compound  method  remark  energy of formation when neutral, molybdenum-rich, taking copper from its fcc crystal [eV]  energy of formation when neutral, selenium-rich, taking copper from its fcc crystal [eV]
Mo-substitutional Cu in freestanding ML 2H-MoSe2  r2SCAN+rVV10  a lower bound, as the guest's own compounds aren't counted; not checked against measurements  4.87  2.83